Computed values

compound	symmetry	case	theory	surface energy [J/m2]
AgZnGaTe3	Cm	(112) surface	r²SCAN	0.3